Calculated properties

Q: What does r²SCAN give for the N_{O}–Cu_{i} complex in monoclinic HfO2 (space group P21/c) (charge 0, on the O site with 4 Hf at 2.14 to 2.25 Å, atom: Hf with 6 O at 2.08 to 2.33 Å, 1 N at 2.17 Å and 1 Cu at 2.56 Å, 2.2 Å from the defect)?
A: The QTAIM atomic charge of Hf in the ground state is 2.57 e and the shift in the QTAIM atomic charge of Hf from its value in the defect-free crystal is -0.09 e.

Task: estimate the r2SCAN on r2SCAN+rVV10 geometries result for a Hf atom (in C8H26HfN4; bonded to 4 N, and to O of the surface) of reacted Hf(NMe2)4 (turned into C8H26HfN4 (with H2 from the slab, on O)) on AlN(0001), with OH on three in four of the top Al atoms and H2O on the rest (coverage 1.00 per nm²) (remark: the slab has an unscreened polarization field; the surface is metastable, as it has a lower form; other products may be lower).
Answer: Q_Bader of Hf (ground state) 2.42 e, Bader charge on Hf in the core-hole state, including the charge of the hole 2.41 e and adsorbate's uptake of Bader electrons in response to core ionisation (overstates the charge transfer) 0.19

Q: What does r²SCAN give for a Hf atom (bonded to 6 O at 2.05 to 2.28 Å; 2.3 Å from the defect's centre; 5.4 Å into the orthorhombic Hf0.5Zr0.5O2 from the electrode's outer plane that the polarization points away from) at an O vacancy (4.0 Å into the orthorhombic Hf0.5Zr0.5O2 from the electrode's outer plane that the polarization points away from) in a stack of orthorhombic-phase Hf0.5Zr0.5O2 with TiN(111) top and bottom electrodes and 5.6 O atoms added per nm² (remark: one small model of the interface; the oxide has a head-to-head domain wall)?
A: The topological (Bader) charge of Hf in the ground state is 2.57 e.

Task: estimate the r2SCAN on r2SCAN+rVV10 geometries result for a Hf atom (bonded to 4 N, and to C of the surface) of intact adsorbed Hf(NMe2)4 on clean 4H-SiC(11-20) surface (adsorbed at a surface density of 0.93 × 10¹⁴ per cm²) (remark: partly dissociated, with a bond stretched by over 18%; less sure, as electrons probably drifted into a level that the hole pulls down).
Answer: Bader charge on Hf in the core-hole state, including the charge of the hole 2.20 e and adsorbate's uptake of Bader electrons in response to core ionisation (overstates the charge transfer) 0.52

Q: What does r2SCAN on r2SCAN+rVV10 geometries give for a Hf atom (bonded to 3 N and C, and to 3 N of the surface) of intact adsorbed HfCp(NMe2)3 on beta-Si3N4 (0001) (clean surface) (adsorbed at a surface density of 0.67 × 10¹⁴ per cm²) (remark: the surface is metastable, as it has a lower form; partly dissociated, with a bond stretched by over 18%; at best metastable, as a reacted form is lower; less sure, as electrons probably drifted into a level that the hole pulls down)?
A: The Bader charge on Hf in the core-hole state, including the charge of the hole is 2.34 e and the adsorbate's uptake of Bader electrons in response to core ionisation (overstates the charge transfer) is 0.50.

Q: What does r²SCAN give for a Hf atom (bonded to 7 O at 2.01 to 2.30 Å; 3.1 Å from the defect's centre; 3.1 Å into the monoclinic HfO2(010) from the electrode's outer plane) at interstitial H (2.1 Å into the monoclinic HfO2(010) from the electrode's outer plane) in a stack of monoclinic HfO2(010) between TiN(001) electrodes with 7.5 more O per nm² (remark: one small model of the interface)?
A: The topological (Bader) charge of Hf in the ground state is 2.71 e and the electron gain on the core-hole atom in bands within about 1 eV of the Fermi level is 0.15.

Task: estimate the r²SCAN result for an extra Hf atom in amorphous W39Si23N38 (relaxed from the largest voids, mean over sites) (remark: a learned potential made the glass).
Answer: Bader charge of Hf at the saddle point of the lowest-barrier hop 2.13 e, Bader volume of Hf at the saddle point of the lowest-barrier hop 12.4 Å³, μ(Hf) at the saddle point, lowest-barrier hop 0 Bohr magnetons and nearest-neighbour distance of Hf at the saddle point of the lowest-barrier hop 2.04 Å